Simulation summary

MnNaKCl$_{4}$ (space group No. 11) by r2SCAN+U+rVV10 shifted to the HSE06 gap → refractive index extrapolated to infinite wavelength 1.63, ion-clamped dielectric constant 2.65, n at 589 nm 1.65, optical birefringence (λ → ∞) 0.023, birefringence at 589 nm 0.025, V-number 43
La2MgNiO6 (space group R-3) by r2SCAN+U shifted to the HSE06 gap → refractive index extrapolated to infinite wavelength 2.36, ion-clamped dielectric constant 5.57, n at 589 nm 2.52, optical birefringence (λ → ∞) 0.031, birefringence at 589 nm 0.038, V-number 9.7
ZnCaAs (space group No. 12) by r2SCAN shifted to the HSE06 gap → refractive index extrapolated to infinite wavelength 3.35, ion-clamped dielectric constant 11.2, n at 589 nm 4.35, optical birefringence (λ → ∞) 0.199, birefringence at 589 nm 0.721, direct absorption onset at α = 1 μm⁻¹ 1.42 eV
SrYbI4 (space group P2/m) by r2SCAN+rVV10 shifted to the HSE06 gap → refractive index extrapolated to infinite wavelength 1.86, ion-clamped dielectric constant 3.45, n at 589 nm 1.91, optical birefringence (λ → ∞) 0.043, birefringence at 589 nm 0.060, V-number 20
Ag$_{2}$RbFrTe$_{2}$ (space group No. 164) by r2SCAN+rVV10 shifted to the HSE06 gap → refractive index extrapolated to infinite wavelength 2.50, ion-clamped dielectric constant 6.26, n at 589 nm 2.79, optical birefringence (λ → ∞) 0.531, birefringence at 589 nm 0.767, direct absorption onset at α = 1 μm⁻¹ 1.32 eV
CrBeCsSe$_{3}$ (space group No. 63) by r2SCAN+rVV10 shifted to the HSE06 gap → refractive index extrapolated to infinite wavelength 2.56, ion-clamped dielectric constant 6.57, n at 589 nm 2.84, optical birefringence (λ → ∞) 0.319, birefringence at 589 nm 0.451, direct absorption onset at α = 1 μm⁻¹ 1.79 eV
Ag$_{5}$LiCl$_{6}$ (space group No. 12) by r2SCAN shifted to the HSE06 gap → refractive index extrapolated to infinite wavelength 2.01, ion-clamped dielectric constant 4.03, n at 589 nm 2.06, optical birefringence (λ → ∞) 0.006, birefringence at 589 nm 0.006, V-number 27
SbO2F (space group Pnna) by r2SCAN shifted to the HSE06 gap → refractive index extrapolated to infinite wavelength 1.77, ion-clamped dielectric constant 3.13, n at 589 nm 1.80, optical birefringence (λ → ∞) 0.128, birefringence at 589 nm 0.129, V-number 31
Ac$_{2}$YCs$_{3}$O$_{6}$ (space group No. 12) by r2SCAN shifted to the HSE06 gap → refractive index extrapolated to infinite wavelength 1.89, ion-clamped dielectric constant 3.59, n at 589 nm 1.93, optical birefringence (λ → ∞) 0.043, birefringence at 589 nm 0.046, V-number 36
K4InBr4Cl (space group I4/m) by r2SCAN+rVV10 shifted to the HSE06 gap → refractive index extrapolated to infinite wavelength 1.76, ion-clamped dielectric constant 3.09, n at 589 nm 1.81, optical birefringence (λ → ∞) 0.004, birefringence at 589 nm 0.006, V-number 18
Fr2RbHgF6 (space group Fm-3m) by r2SCAN shifted to the HSE06 gap → refractive index extrapolated to infinite wavelength 1.82, ion-clamped dielectric constant 3.32, n at 589 nm 1.60, direct absorption onset at α = 1 μm⁻¹ 1.22 eV, calculated absorption onset energy minus bandgap 0.17 eV, direct absorption onset at α = 10 μm⁻¹ 1.29 eV
WRb$_{3}$F$_{6}$ (space group No. 128) by r2SCAN+U shifted to the HSE06 gap → refractive index extrapolated to infinite wavelength 1.50, ion-clamped dielectric constant 2.26, n at 589 nm 1.51, optical birefringence (λ → ∞) 0.005, birefringence at 589 nm 0.005, direct absorption onset at α = 1 μm⁻¹ 5.96 eV
Tl2Pb3Br8 (space group C2/m) by r2SCAN+rVV10 shifted to the HSE06 gap → refractive index extrapolated to infinite wavelength 2.10, ion-clamped dielectric constant 4.41, n at 589 nm 2.20, optical birefringence (λ → ∞) 0.042, birefringence at 589 nm 0.057, V-number 14
SnLa$_{2}$Cl$_{2}$ (space group No. 164) by r2SCAN+rVV10 shifted to the HSE06 gap → refractive index extrapolated to infinite wavelength 3.34, ion-clamped dielectric constant 11.2, n at 589 nm 3.11, optical birefringence (λ → ∞) 0.428, birefringence at 589 nm 2.303, direct absorption onset at α = 1 μm⁻¹ 1.06 eV
defect chalcopyrite mercury gallium telluride by r2SCAN+rVV10 shifted to the HSE06 gap → refractive index extrapolated to infinite wavelength 3.11, ion-clamped dielectric constant 9.69, n at 589 nm 3.80, optical birefringence (λ → ∞) 0.024, birefringence at 589 nm 0.114, direct absorption onset at α = 1 μm⁻¹ 1.59 eV
C$_{6}$H$_{8}$MnN$_{2}$O$_{4}$S (space group No. 63) by r2SCAN+rVV10 shifted to the HSE06 gap → refractive index extrapolated to infinite wavelength 1.79, ion-clamped dielectric constant 3.19, n at 589 nm 1.83, optical birefringence (λ → ∞) 0.131, birefringence at 589 nm 0.157, V-number 25
Cs2PbPuSe4 (space group P2/m) by r2SCAN+rVV10 shifted to the HSE06 gap → refractive index extrapolated to infinite wavelength 2.69, ion-clamped dielectric constant 7.25, n at 589 nm 2.60, optical birefringence (λ → ∞) 0.456, birefringence at 589 nm 0.086, direct absorption onset at α = 1 μm⁻¹ 1.06 eV
HgTl$_{4}$Cl$_{4}$ (space group No. 87) by r2SCAN shifted to the HSE06 gap + SOC → refractive index extrapolated to infinite wavelength 2.25, ion-clamped dielectric constant 5.04, n at 589 nm 2.47, optical birefringence (λ → ∞) 0.207, birefringence at 589 nm 0.335, direct absorption onset at α = 1 μm⁻¹ 2.55 eV
Y3ScC2Se2 (space group P3m1) by r2SCAN shifted to the HSE06 gap → refractive index extrapolated to infinite wavelength 3.35, ion-clamped dielectric constant 11.2, n at 589 nm 3.52, optical birefringence (λ → ∞) 0.308, birefringence at 589 nm 0.352, direct absorption onset at α = 1 μm⁻¹ 1.07 eV
Gd5V2O12 (space group C2) by r2SCAN+U shifted to the HSE06 gap → refractive index extrapolated to infinite wavelength 2.13, ion-clamped dielectric constant 4.52, n at 589 nm 2.20, optical birefringence (λ → ∞) 0.144, birefringence at 589 nm 0.169, V-number 18
C$_{15}$H$_{15}$Cl$_{2}$N$_{3}$O$_{4}$ (space group No. 2) by r2SCAN+rVV10 shifted to the HSE06 gap → refractive index extrapolated to infinite wavelength 1.72, ion-clamped dielectric constant 2.97, n at 589 nm 1.76, optical birefringence (λ → ∞) 0.335, birefringence at 589 nm 0.374, V-number 26
V$_{2}$FeCaBa$_{2}$F$_{14}$ (space group No. 15) by r2SCAN+U shifted to the HSE06 gap → refractive index extrapolated to infinite wavelength 1.56, ion-clamped dielectric constant 2.45, n at 589 nm 1.59, optical birefringence (λ → ∞) 0.007, birefringence at 589 nm 0.013, direct absorption onset at α = 1 μm⁻¹ 2.47 eV
C$_{6}$H$_{20}$N$_{2}$S$_{6}$ (space group No. 13) by r2SCAN+rVV10 shifted to the HSE06 gap → refractive index extrapolated to infinite wavelength 1.87, ion-clamped dielectric constant 3.49, n at 589 nm 1.95, optical birefringence (λ → ∞) 0.323, birefringence at 589 nm 0.448, V-number 9.8
LaSF (space group P-6m2) by r2SCAN shifted to the HSE06 gap → refractive index extrapolated to infinite wavelength 2.25, ion-clamped dielectric constant 5.08, n at 589 nm 2.37, optical birefringence (λ → ∞) 0.064, birefringence at 589 nm 0.068, direct absorption onset at α = 1 μm⁻¹ 2.59 eV [expt.: LaSF (tetragonal, PbFCl type, P4/nmm): refractive index = 2.06 (least principal value, immersion)]